{"compound": "clean (111) facet of Cu", "system": "tetraisopropoxohafnium adsorbed on a full inhibitor layer of butanethiol (bound by BuSH → C4H9S* + ½ H2; 6.1 per nm²), surface cell area 1.48 nm²", "method": "r²SCAN+rVV10", "remark": "not checked against measurements", "energy of molecular adsorption, with negative values meaning bound [eV]": -0.68}
{"compound": "organosilicate glass (SiCOH) in porous form (methyl:Si = 2:3, cell formula Si27C18O45H54)", "system": "one Xe atom, at the bottleneck in one periodic cell, closest contact 3.01 Å between Xe of the gas and H of the glass, opening centred 2.39 Å from the nearest atom of the undisturbed structure", "method": "transition-state theory on r²SCAN+rVV10", "remark": "not checked against measurements; the glass is a bond-switching model; the gas only turns or shifts at the saddle; one of the path's saddles is unconfirmed, so the barrier may be too low; the top is approximate, as no saddle converged; uncertain by an order of magnitude or more; a real film may be far more permeable", "base-10 logarithm of the gas permeability of that cell in mol/(m·s·Pa) at 25 °C in the dilute limit": -13.2, "base-10 logarithm of the gas permeability of that cell in mol/(m·s·Pa) at 200 °C in the dilute limit": -13.4, "base-10 logarithm of the gas permeability of that cell in mol/(m·s·Pa) at 400 °C in the dilute limit": -13.5}
{"compound": "Cu(CH3CH(CH2)CH3) adsorbed on Al-terminated θ-CuAl2(001)", "method": "rev-vdW-DF2", "nearest-neighbor distance from adsorbate Cu to surface Cu [Å]": 2.42, "minimum bond length from adsorbed-species copper to surface aluminum [Å]": 2.56, "d(Cu–C) in the adsorbate [Å]": 1.97, "C–C bond length in the adsorbate [Å]": 1.53}
{"compound": "wurtzite ZnO with La on 8.33% of the cation sites and compensating vacancies on 4.17% of the cation sites", "system": "stress-free, one quasi-random Zn42La4O48 cell", "method": "HSE06", "remark": "the same calculation in r2SCAN+rVV10 missed its lab check", "electronic dielectric constant in the basal plane": 3.74, "electronic dielectric constant along [0001]": 3.83}
{"compound": "gaseous HfCp2Br⁻", "system": "singlet, anion of: bromobis(cyclopentadienyl)hafnium", "method": "r²SCAN-D4//ωB97X-D3(BJ)", "electronic energy of the triplet state with respect to the singlet state [eV]": 0.08}
{"compound": "cleavage of fluorine from surface-bound SiF3I, with SiF2I and F both staying adsorbed, on TaSi2(10-12) terminated by silicon", "method": "optB88-vdW//rev-vdW-DF2", "remark": "the same calculation in rev-vdW-DF2 missed its lab check; a lower path, on which other bonds change too, may exist", "forward barrier Ea,fwd, referenced to the adsorbed reactant [eV]": 0.78, "transition-state energy referenced to the vapor-phase reactant [eV]": 0.34}
{"compound": "2H-aluminum nitride", "system": "substitutional Sr impurity at the Al site (SrAl), net charge -1 e", "method": "HSE06", "on-site spring constant k_min of strontium in the most compliant direction [eV/Å²]": 16.4, "intermediate principal on-site spring constant k_mid of strontium [eV/Å²]": 17.7, "Sr self-force constant along the stiffest principal axis [eV/Å²]": 17.7}
{"compound": "the aqueous cleavage of the Si-C bond of Si(OSiH3)(OH)2-CH3 (a cluster model of a low-k organosilicate) by HF2⁻", "system": "3 further explicit waters, etchant at 1 mol/L, an alternative to the lowest path found, associative path", "method": "r²SCAN-D4/SMD//B3LYP-D4", "remark": "this method missed its lab check", "ΔG‡(25 °C, largest rise from reactants or any earlier minimum) [kJ/mol]": 143.6}
{"compound": "Mg", "space_group": "Im-3m", "method": "r²SCAN", "remark": "not checked against measurements; the lattice has imaginary phonons at 295 K in one or more functionals", "SF,open/SF,total [%]": 41, "closed electron pockets, proportion of FS area [%]": 59}
{"compound": "the reaction IrCl3* + Al* → IrCl2* + AlCl* on Ir(111)", "method": "RPBE//rev-vdW-DF2", "remark": "a lower minimum lies just before the saddle; the top lies below the separated reactants or products", "activation energy relative to the separately adsorbed reactants [eV]": -0.40}
{"compound": "aqueous [Co(H2PO4)(H2O)5]⁺ ion", "system": "octahedral, quartet, ligand bound by 1 phosphoryl O, protonated at phosphoryl O ×2; ligand, in any protonation state: phosphate", "method": "B3LYP-D4/C-PCM with no outer waters", "highest harmonic vibrational frequency [cm-1]": 3827}
{"compound": "cubic cobalt disilicide", "space_group": "Fm-3m", "system": "unsupported (111) film with a thickness of 0.82 nm, made, 8 atomic layers, symmetric Si termination, as-cut d12 = 1.53 Å to the subsurface Si layer, T = 300 K, I ∥ [10-1]", "method": "PBEsol on rescaled r²SCAN geometries", "remark": "not checked against measurements", "ballistic conductance per width G/W at -0.2 eV relative to the Fermi level [G₀/nm]": 8.10, "ballistic conductance per width G/W at -0.1 eV relative to the Fermi level [G₀/nm]": 7.24, "ballistic conductance per width G/W at +0.1 eV relative to the Fermi level [G₀/nm]": 7.07, "ballistic conductance per width G/W at +0.2 eV relative to the Fermi level [G₀/nm]": 7.38}